Calculated properties

An O atom (bonded to 4 Zn; 3.62 Å from the defect) at interstitial H (charge +1; as a hydroxyl; nearest metals Zn at 2.4 Å, Zn at 2.5 Å, Zn at 2.5 Å, Zn at 2.5 Å and In at 2.6 Å) in amorphous ternary oxide containing indium and zinc in a mole ratio of 1 to 3 was studied in r²SCAN (remark: such values missed their lab check; a learned potential made the glass), where its ¹⁷O quadrupole coupling constant (C_Q) equals 3.10 MHz and its η_Q equals 0.81. An O atom (bonded to 3 Ga at 1.91 to 2.01 Å) in Ga2O3 in the amorphous phase (defect-free, quenched sample 3) was studied in LAK on r2SCAN geometries (remark: such values missed their lab check; a learned potential made the glass), where its ¹⁷O quadrupole coupling constant (C_Q) equals 4.77 MHz. Within r2SCAN with semicore states, an O atom (bonded to 3 In and 1 Zn at 2.02 to 2.27 Å) in InGaZnO4 in the amorphous phase (defect-free, quenched sample 2) (remark: such values missed their lab check; a learned potential made the glass) is found to have a ¹⁷O quadrupole coupling constant (C_Q) of 0.63 MHz. Within HSE06 on r2SCAN geometries, an O atom (bonded to 3 In and 1 Ga; 3.85 Å from the defect) at interstitial H (charge -1; as H on metal; nearest metals In at 1.8 Å, In at 2.2 Å, In at 2.5 Å, In at 3.0 Å and In at 3.2 Å) in amorphous ternary oxide containing indium and gallium in a mole ratio of 2 to 1 (remark: such values missed their lab check; a learned potential made the glass; usually not the lowest form at this charge; includes a lasting rearrangement of the glass) is found to have a ¹⁷O quadrupole coupling constant (C_Q) of -1.20 MHz.